Relaxed structures from a DFT study of P on Ga's site at the Ga core of the 90° Shockley partial in GaAs (F-43m)

They can include metastable forms and reference structures, such as a clean host or a free molecule. Learned potentials proposed many of the starting structures, and made any amorphous part.

The defect in the dipole's cell (As288Ga287P, charge -2), relaxed in r2SCAN:
576
Lattice="19.6274 -19.6999 0.0151 21.968 19.6999 -0.0305 0 0 16.0337" pbc="T T T"
As 20.45 -16.827 0.019
Ga 22.731 -15.994 0.022
As 15.681 -13.531 0.016
As 22.632 -13.538 0.013
Ga 18 -12.712 0.016
Ga 24.915 -12.688 0.014
As 17.968 -10.25 0.013
As 10.977 -10.245 0.013
As 24.884 -10.244 0.005
Ga 20.287 -9.438 0.01
As 20.319 -6.979 0.01
Ga 22.638 -6.16 0.002
Ga 29.507 -6.194 0.003
Ga 15.696 -6.137 0.005
As 15.821 -3.679 0
As 22.756 -3.7 -0.002
Ga 18.181 -2.866 0.006
As 3.565 -0.397 0.011
As 18.523 -0.421 0.009
Ga 1.204 0.42 0.018
As 35.452 2.823 0.011
As 7.666 2.894 0.042
As 21.146 2.873 -0.001
As 14.396 3.009 0.031
Ga 30.605 3.604 0.037
Ga 23.481 3.706 -0.013
Ga 37.761 3.707 -0.001
Ga 16.672 3.765 0.02
As 30.606 6.099 0.005
As 16.725 6.201 0.009
As 23.588 6.164 -0.007
Ga 12.156 7.004 -0.006
Ga 19.017 7.007 0.001
Ga 25.921 6.975 -0.009
Ga 32.941 6.96 -0.007
As 12.141 9.429 -0.011
As 25.952 9.44 -0.01
As 19.03 9.454 0.001
Ga 14.439 10.225 0.017
Ga 21.33 10.273 -0.007
Ga 28.278 10.266 -0.006
As 14.406 12.658 0.043
As 21.291 12.726 -0.007
As 28.25 12.734 -0.02
Ga 16.69 13.486 -0.012
Ga 23.595 13.551 -0.016
As 23.496 16.006 -0.02
Ga 18.852 16.805 -0.014
Ga 31.875 -3.011 0.147
Ga 7.932 0.426 0.12
Ga 13.891 0.631 0.304
As 32.435 -0.624 0.607
Ga 11.672 0.63 1.397
As 34.683 -0.6 1.775
As 12.25 -3.572 1.871
As 28.751 -0.469 1.893
Ga 24.318 0.42 1.929
As 10.992 2.953 1.943
As 16.986 -16.818 2.026
Ga 19.289 -15.992 2.024
As 19.171 -13.536 2.017
As 26.052 -13.5 2.011
Ga 14.468 -12.747 2.02
Ga 21.475 -12.719 2.016
As 14.463 -10.261 2.011
As 21.438 -10.263 2.012
As 28.306 -10.245 2
Ga 30.618 -9.497 2.003
Ga 9.816 -9.385 2.02
Ga 16.797 -9.434 2.019
Ga 23.741 -9.441 2.013
As 30.602 -7.075 1.997
As 16.834 -6.964 2.024
As 23.766 -6.988 2.006
As 9.826 -6.891 2.002
Ga 19.171 -6.155 2.016
Ga 26.07 -6.173 1.996
Ga 12.178 -6.054 1.951
As 5.031 -3.671 2.018
As 19.296 -3.693 2.021
As 26.158 -3.718 1.983
Ga 35.098 -3.014 2.002
Ga 21.635 -2.865 2
Ga 28.465 -2.927 1.98
Ga 7.351 -2.798 2.048
Ga 14.689 -2.807 1.992
As 21.959 -0.415 1.989
Ga 17.504 0.415 2.045
Ga 39.286 0.425 1.988
As 4.252 2.874 2.007
As 17.735 2.873 2.022
As 24.64 2.868 1.98
Ga 34.153 3.563 2.004
Ga 20.035 3.705 2.012
Ga 27.021 3.656 1.98
Ga 6.502 3.764 2.004
Ga 13.235 3.837 1.998
As 27.093 6.132 1.987
As 34.099 6.072 1.992
As 20.135 6.162 2.007
As 13.285 6.252 2.016
Ga 29.442 6.942 2.016
Ga 8.705 7.03 1.976
Ga 15.589 7 2.014
Ga 22.446 6.989 2.001
As 15.587 9.432 2.019
As 22.476 9.447 2.001
As 29.464 9.433 1.997
Ga 17.875 10.26 2.008
Ga 24.792 10.271 1.996
As 17.828 12.705 2.009
As 24.764 12.732 1.994
Ga 20.116 13.534 1.996
Ga 27.082 13.567 1.993
As 20.005 15.985 1.992
Ga 22.288 16.821 1.979
As 21.991 19.279 1.958
Ga 32.891 -6.296 2.088
As 15.217 -0.397 2.085
Ga 4.667 0.426 2.052
As 31.703 2.761 2.091
As 32.851 -3.876 2.173
As 7.037 -0.347 2.218
Ga 31.025 0.366 2.318
As 11.773 -0.362 3.694
Ga 11.191 -2.753 3.925
As 38.06 -0.43 3.921
Ga 27.657 0.376 3.898
As 20.437 -16.829 4.028
Ga 22.729 -16.003 4.029
As 22.616 -13.551 4.022
As 15.671 -13.545 4.021
Ga 17.994 -12.724 4.02
Ga 24.905 -12.726 4.03
As 10.98 -10.262 4.018
As 17.966 -10.262 4.019
As 24.862 -10.282 4.02
Ga 27.155 -9.474 4.009
Ga 13.302 -9.391 4.009
Ga 20.286 -9.447 4.018
As 20.319 -6.989 4.016
As 27.149 -7.045 4.004
As 13.321 -6.901 3.991
Ga 29.459 -6.328 4
Ga 22.635 -6.169 4.013
Ga 15.676 -6.11 4.028
Ga 8.675 -6.009 4.017
As 29.448 -3.918 3.97
As 22.748 -3.71 4.002
As 36.202 -3.745 4.045
As 15.775 -3.643 4.043
As 8.703 -3.504 4.011
Ga 3.777 -2.881 4.007
Ga 25.062 -2.881 3.986
Ga 18.156 -2.85 4.026
As 3.424 -0.428 3.974
As 25.34 -0.429 3.967
Ga 1.103 0.412 3.995
Ga 20.866 0.417 4.029
Ga 35.669 0.397 3.954
As 28.152 2.813 4.006
As 14.298 2.872 3.982
As 21.163 2.869 4.01
As 35.407 2.852 4.001
As 7.589 2.997 4.018
Ga 16.592 3.691 4.016
Ga 23.498 3.697 3.994
Ga 37.742 3.691 3.99
Ga 9.866 3.812 3.963
As 16.687 6.146 4.018
As 30.594 6.099 4.045
As 9.853 6.24 3.963
As 23.603 6.16 3.998
Ga 32.941 6.94 4.004
Ga 12.143 7.025 4.015
Ga 18.986 6.973 4.01
Ga 25.936 6.98 3.992
As 12.131 9.447 4.01
As 19.008 9.426 4.011
As 25.973 9.451 3.994
Ga 14.44 10.204 4.03
Ga 21.308 10.255 4.004
Ga 28.305 10.295 3.998
As 21.264 12.709 4.003
As 28.308 12.779 3.989
Ga 16.674 13.508 4.019
Ga 23.566 13.531 3.994
As 23.449 15.984 3.986
Ga 18.827 16.819 3.987
As 18.516 -0.406 4.092
Ga 14.071 0.396 4.08
Ga 30.573 3.61 4.089
As 14.414 12.626 4.058
Ga 31.67 -3.046 4.166
Ga 8.097 0.609 4.277
As 31.145 -0.643 4.581
Ga 10.31 0.598 5.375
As 28.872 -0.64 5.75
As 10.951 2.922 5.936
As 21.903 19.273 5.937
As 16.944 -16.829 6.031
Ga 19.257 -16.006 6.029
As 19.154 -13.548 6.029
As 26.046 -13.521 6.043
Ga 14.501 -12.707 6.029
Ga 21.464 -12.735 6.03
As 21.425 -10.278 6.027
As 28.303 -10.267 6.01
As 14.479 -10.234 6.014
Ga 23.732 -9.473 6.033
Ga 30.605 -9.483 6.027
Ga 9.819 -9.401 6.025
Ga 16.81 -9.427 6.023
As 30.59 -7.062 6.026
As 16.847 -6.965 6.019
As 23.747 -7.018 6.022
As 9.826 -6.91 6.019
Ga 19.18 -6.155 6.02
Ga 26.047 -6.211 6.012
Ga 12.169 -6.053 6.013
As 26.106 -3.765 5.997
As 4.993 -3.713 5.997
As 19.308 -3.699 6.018
As 12.223 -3.566 6.018
Ga 28.408 -3.037 5.96
Ga 21.646 -2.871 6.012
Ga 35.03 -2.896 6.038
Ga 7.298 -2.824 5.982
As 6.733 -0.42 6
As 21.975 -0.423 6.024
As 34.718 -0.443 6.008
Ga 4.455 0.395 6.008
Ga 24.299 0.425 5.996
Ga 39.177 0.406 5.96
As 4.235 2.862 6.014
As 17.7 2.865 6.025
As 24.627 2.872 6.005
Ga 6.498 3.741 6.046
Ga 13.239 3.719 5.992
Ga 20.019 3.687 6.01
Ga 26.991 3.683 5.991
Ga 34.227 3.676 6.044
As 20.126 6.147 6.011
As 27.084 6.149 6.003
As 34.15 6.147 6.011
As 13.261 6.166 6.003
Ga 8.706 7 5.98
Ga 15.558 6.969 6.022
Ga 22.44 6.972 6.002
Ga 29.43 6.963 6.033
As 15.57 9.408 6.035
As 22.468 9.43 6.003
As 29.458 9.443 6.011
Ga 17.859 10.245 6.015
Ga 24.784 10.25 5.997
As 17.813 12.691 6.021
As 24.745 12.707 5.992
Ga 20.096 13.534 6.003
Ga 27.061 13.536 5.985
As 19.977 15.987 5.998
Ga 22.257 16.819 5.984
Ga 32.885 -6.279 6.066
As 32.83 -3.863 6.116
Ga 14.633 -2.78 6.069
Ga 17.319 0.421 6.091
As 31.888 2.84 6.093
As 14.926 -0.33 6.234
Ga 32.392 0.429 6.338
As 10.151 -0.392 7.675
Ga 10.8 -2.767 7.916
As 25.489 -0.43 7.938
Ga 27.895 0.391 7.872
Ga 9.859 3.764 7.942
As 20.425 -16.835 8.028
Ga 22.722 -16.017 8.032
As 22.619 -13.562 8.033
As 15.672 -13.541 8.036
Ga 17.99 -12.719 8.036
As 10.98 -10.257 8.037
As 17.963 -10.255 8.032
As 24.872 -10.3 8.042
Ga 27.161 -9.473 8.016
Ga 13.308 -9.411 8.023
Ga 20.282 -9.441 8.03
As 20.316 -6.982 8.03
As 27.162 -7.036 8.017
As 13.345 -6.932 8.003
Ga 29.459 -6.254 8.026
Ga 22.635 -6.163 8.025
Ga 8.588 -6.117 8.017
Ga 15.695 -6.136 8.027
As 29.474 -3.83 7.998
As 8.493 -3.667 8.002
As 15.821 -3.679 8.027
As 22.754 -3.703 8.02
As 36.177 -3.735 8.038
Ga 3.779 -2.889 8.003
Ga 18.181 -2.868 8.027
Ga 25.075 -2.87 8.005
As 3.34 -0.454 7.978
As 18.517 -0.423 8.04
As 38.152 -0.429 8.007
Ga 7.81 0.311 8.031
Ga 1.043 0.401 7.982
Ga 20.845 0.417 8.012
As 7.641 2.814 7.995
As 28.191 2.84 7.97
As 35.425 2.809 8.033
As 21.145 2.866 8.017
As 14.358 2.992 8.028
Ga 16.64 3.749 8.028
Ga 23.481 3.698 8.007
Ga 37.728 3.691 8.02
As 30.605 6.098 8.032
As 9.839 6.197 7.976
As 16.709 6.186 8.027
As 23.587 6.155 8.01
Ga 32.945 6.946 8.024
Ga 12.137 6.984 8.001
Ga 19.003 6.994 8.015
Ga 25.92 6.967 8.01
As 12.13 9.412 8.004
As 19.015 9.44 8.017
As 25.948 9.429 8.007
Ga 14.424 10.224 8.037
Ga 21.314 10.261 8.006
Ga 28.274 10.255 8.015
As 21.265 12.711 8.003
As 28.24 12.718 8
Ga 16.657 13.523 8.018
Ga 23.565 13.53 7.995
As 23.447 15.98 7.982
Ga 18.812 16.817 8.005
Ga 24.917 -12.754 8.064
Ga 31.737 -3.004 8.117
Ga 35.792 0.329 8.094
Ga 30.6 3.605 8.073
As 14.387 12.659 8.067
Ga 13.848 0.614 8.319
As 32.199 -0.686 8.427
Ga 11.591 0.616 9.36
As 12.222 -3.535 9.889
Ga 4.561 0.343 9.919
As 10.982 2.952 9.929
As 16.973 -16.829 10.042
Ga 19.272 -16 10.035
As 19.167 -13.543 10.035
Ga 14.466 -12.751 10.043
Ga 21.47 -12.725 10.03
As 14.463 -10.262 10.032
As 21.434 -10.27 10.03
As 28.303 -10.282 10.015
Ga 23.739 -9.454 10.033
Ga 30.612 -9.507 10.02
Ga 9.817 -9.385 10.04
Ga 16.795 -9.434 10.038
As 30.602 -7.083 10.014
As 16.833 -6.964 10.044
As 23.759 -7 10.028
As 9.823 -6.889 10.02
Ga 19.17 -6.155 10.035
Ga 26.061 -6.185 10.018
Ga 12.167 -6.026 9.97
As 4.991 -3.691 10.017
As 19.297 -3.694 10.041
As 26.148 -3.732 10.012
Ga 21.636 -2.863 10.022
Ga 28.452 -2.938 10.002
Ga 14.667 -2.802 10.009
Ga 7.265 -2.724 9.972
As 28.743 -0.485 9.956
As 21.961 -0.415 10.011
Ga 24.324 0.416 9.951
Ga 39.284 0.41 10.002
As 4.228 2.812 10.009
As 17.718 2.869 10.031
As 24.642 2.865 10.001
Ga 6.528 3.573 10.023
Ga 20.023 3.698 10.023
Ga 27.023 3.656 10.001
Ga 13.228 3.834 10.004
As 27.095 6.132 10.008
As 34.104 6.056 10.022
As 13.277 6.249 10.026
As 20.128 6.154 10.019
Ga 29.446 6.938 10.043
Ga 8.696 6.984 9.98
Ga 15.581 7 10.03
Ga 22.438 6.982 10.014
As 15.58 9.433 10.036
As 22.467 9.438 10.012
As 29.464 9.43 10.021
Ga 17.868 10.261 10.02
Ga 24.782 10.262 10.009
As 17.82 12.706 10.016
As 24.746 12.718 10.002
Ga 20.107 13.533 10.009
Ga 27.058 13.56 10.002
As 19.995 15.98 9.999
Ga 22.274 16.814 9.989
As 21.974 19.271 9.985
As 26.073 -13.634 10.056
Ga 32.877 -6.232 10.099
As 32.847 -3.809 10.14
Ga 35.083 -2.832 10.052
As 15.168 -0.39 10.116
As 34.625 -0.446 10.08
As 6.875 -0.326 10.123
Ga 17.468 0.413 10.068
As 31.725 2.731 10.102
Ga 34.178 3.537 10.051
Ga 31.056 0.325 10.278
As 11.647 -0.292 11.741
Ga 11.144 -2.708 11.94
Ga 27.641 0.385 11.921
Ga 35.945 0.381 11.911
As 20.44 -16.831 12.038
Ga 22.73 -16.002 12.014
As 22.622 -13.552 12.031
As 15.688 -13.536 12.04
Ga 24.92 -12.753 12.028
Ga 18.003 -12.716 12.037
As 10.979 -10.259 12.039
As 17.972 -10.256 12.036
As 24.872 -10.302 12.03
Ga 27.161 -9.482 12.018
Ga 13.299 -9.384 12.024
Ga 20.288 -9.443 12.034
As 27.157 -7.05 12.019
As 20.322 -6.986 12.034
As 13.316 -6.89 12.003
Ga 29.464 -6.321 12.012
Ga 22.635 -6.162 12.028
Ga 15.672 -6.105 12.045
Ga 8.663 -5.976 12.018
As 29.466 -3.912 11.989
As 22.75 -3.707 12.023
As 36.23 -3.738 12.024
As 8.673 -3.464 11.95
Ga 3.78 -2.874 12.016
Ga 25.065 -2.882 12.012
Ga 18.149 -2.849 12.041
As 3.454 -0.422 11.973
As 25.335 -0.43 11.996
As 38.271 -0.427 12.043
Ga 1.138 0.411 12.007
Ga 20.854 0.42 12.041
As 28.157 2.814 12.025
As 35.456 2.832 12.046
As 14.292 2.882 11.997
As 21.157 2.871 12.022
Ga 16.59 3.691 12.028
Ga 23.493 3.7 12.008
Ga 37.755 3.703 12.014
Ga 9.941 3.798 11.985
As 16.688 6.148 12.031
As 9.852 6.225 11.982
As 23.6 6.164 12.012
Ga 32.944 6.941 12.021
Ga 12.148 7.022 12.031
Ga 18.987 6.973 12.022
Ga 25.934 6.986 12.007
As 12.131 9.447 12.027
As 19.011 9.425 12.019
As 25.972 9.458 12.008
Ga 14.438 10.225 12.042
Ga 21.311 10.257 12.017
Ga 28.303 10.305 12.014
As 21.269 12.71 12.013
As 28.304 12.792 11.998
Ga 16.684 13.522 12.027
Ga 23.57 13.535 12.005
As 23.454 15.987 11.997
Ga 18.864 16.818 12.016
As 15.767 -3.638 12.056
As 18.502 -0.404 12.104
Ga 13.991 0.41 12.098
As 7.685 2.88 12.149
Ga 30.595 3.574 12.099
As 30.604 6.077 12.067
As 14.414 12.653 12.059
Ga 31.694 -3.036 12.16
P 8.319 0.656 12.515
As 31.224 -0.634 12.636
Ga 10.418 0.734 13.625
As 28.906 -0.608 13.754
As 34.881 -0.45 13.939
Ga 19.283 -15.995 14.047
As 19.169 -13.538 14.045
Ga 14.508 -12.702 14.039
Ga 21.475 -12.726 14.04
As 21.435 -10.27 14.039
As 28.314 -10.256 14.024
As 14.482 -10.231 14.026
Ga 23.739 -9.454 14.03
Ga 30.616 -9.468 14.046
Ga 9.815 -9.383 14.036
Ga 16.812 -9.423 14.037
As 16.847 -6.963 14.033
As 23.758 -7.002 14.031
As 30.608 -7.042 14.04
As 9.819 -6.886 14.025
Ga 19.18 -6.154 14.035
Ga 26.062 -6.198 14.023
Ga 12.165 -6.042 14.024
As 26.138 -3.752 14.017
As 5.033 -3.656 14.01
As 19.305 -3.698 14.031
As 12.214 -3.551 14.017
Ga 28.441 -3.001 13.97
Ga 21.641 -2.869 14.027
Ga 35.097 -2.912 14.02
Ga 7.361 -2.785 13.951
As 21.964 -0.42 14.035
Ga 24.281 0.434 14.007
Ga 39.365 0.43 14.023
Ga 4.534 0.461 13.96
As 4.242 2.903 14.02
As 17.702 2.871 14.039
As 24.624 2.879 14.018
As 11.032 3.04 14.007
Ga 20.021 3.694 14.024
Ga 26.989 3.693 13.999
Ga 34.261 3.686 14.044
Ga 13.324 3.774 14.03
As 13.289 6.207 14.025
As 20.13 6.156 14.026
As 27.082 6.158 14.017
As 34.157 6.154 14.029
Ga 8.72 7.008 14.002
Ga 15.583 6.997 14.036
Ga 22.445 6.984 14.017
Ga 29.432 6.964 14.04
As 15.585 9.432 14.044
As 22.478 9.444 14.019
As 29.459 9.448 14.023
Ga 17.878 10.25 14.025
Ga 24.795 10.271 14.013
As 17.839 12.69 14.02
As 24.766 12.736 14.007
Ga 20.123 13.535 14.023
Ga 27.086 13.576 13.999
As 20.021 15.984 14.019
Ga 22.302 16.823 14.012
As 22.061 19.286 14.019
As 16.98 -16.821 14.055
As 26.063 -13.52 14.053
Ga 32.905 -6.262 14.08
As 32.876 -3.834 14.122
Ga 14.627 -2.771 14.081
As 6.889 -0.304 14.075
Ga 17.309 0.426 14.101
As 31.93 2.807 14.121
Ga 6.515 3.74 14.111
As 14.91 -0.319 14.235
Ga 32.618 0.416 14.342
As 10.219 -0.395 15.795
As 25.474 -0.423 15.943
Ga 27.873 0.404 15.857
Ga 35.931 0.376 15.944
Ga 13.31 -9.412 16.032
Ga 27.185 -9.434 16.028
As 27.201 -6.989 16.029
As 13.347 -6.936 16.008
Ga 8.595 -6.101 16.032
As 36.227 -3.777 16.019
As 29.559 -3.743 16.016
As 8.506 -3.637 16.018
Ga 3.836 -2.859 16.034
Ga 25.077 -2.865 16.012
Ga 10.834 -2.797 15.952
As 38.244 -0.43 16.008
Ga 20.845 0.422 16.022
As 28.19 2.847 15.977
Ga 9.897 3.822 16.008
As 9.852 6.242 16.012
